DFT results

When a surface Ru atom (bonded to 2 H and 9 Ru; level with the adsorbate-free surface's top heavy atom; one of 3 alike) beside reacted atomic F (turned into HF (with H from the slab, with no bond to the surface)) on H/Ru(0001) (1 ML, fcc hollow) (θ = 0.99 nm⁻²) is calculated with r²SCAN ΔSCF on r²SCAN+rVV10 geometries (remark: its lab check passed, but had no case like this; other products may be lower), the Ru 3d5/2 binding energy (referenced to the Fermi level, calibrated to one measured line) is 279.75 eV, the Ru 3d5/2 CLS relative to the substrate component is -0.25 eV, the initial-state part of BE(Ru 3d5/2) − BE(substrate Ru 3d5/2) is -0.19 eV and the final-state contribution to the Ru 3d5/2 core-level shift relative to the substrate peak is -0.06 eV.
We ran RPBE ΔSCF on r²SCAN+rVV10 geometries on a surface Ru atom (bonded to 6 Al and 4 Ru, and to N of the adsorbate; 0.1 Å above the adsorbate-free surface's top heavy atom) beside intact adsorbed pyridine on clean RuAl(110) (θ = 1.00 nm⁻²) (remark: its lab check passed, but had no case like this; its calibration, in a metal, may not carry over) and found that its Ru 3d5/2 binding energy (referenced to the Fermi level, calibrated to one measured line) is 278.91 eV.